Calculated properties

Task: estimate the PBEsol on rescaled r2SCAN geometries result for the Si_Al-O_i pair in Al (Fm-3m) (108-site supercell, 1.88 Å apart, sharing no host neighbours, O beside 3 Al) (remark: not checked against measurements; takes r2SCAN's k-mesh correction, which is too large for this functional).
Answer: binding energy (positive if they attract) -0.413 eV

Task: estimate the r2SCAN+rVV10//rev-vdW-DF2 result for the surface reaction CH₂CH_ads → C₂H₂_ads + H_ads on CoAl(110), Al/Co termination (remark: not checked against measurements; the slab's lower magnetic state isn't used).
Answer: reaction energy (each species adsorbed separately) -0.98 eV